Computed values

wurtzite ZnO [P63mc], N on O's site, neutral, 1 unpaired electron
functional: HSE06
on-site spring constant k_min of nitrogen in the most compliant direction: 8.2 eV/Å²
on-site force constant of N along the intermediate principal axis: 10.3 eV/Å²
N self-force constant along the stiffest principal axis: 11.7 eV/Å²